Computed values

Mg₅Y (P6/mmm) by DFT-r2SCAN -> imaginary dielectric function ε2 (interband only) at 3 eV 8.1, imaginary dielectric function ε2 (interband only) at 5 eV 1.9
NbTi₂Ge₂ (P4/mbm) by DFT-r2SCAN -> theoretical energy gap 0.00 eV